Calculated properties

| Compound | Symmetry | Functional | Computed widest band gap in the vicinity of the Fermi level [eV] | Computed occupied-unoccupied gap [eV] | experiment |
|---|---|---|---|---|---|
| ZrSiO4 | I4_1/amd, #141 | M11-L | 5.021 | 5.021 | band gap = 6.5 eV (body-centred tetragonal, approximate experimental value) |
| Sn3PtS4Se4 | Pm, #6 | SCAN+rVV10 | 0.822 | 0.822 | - |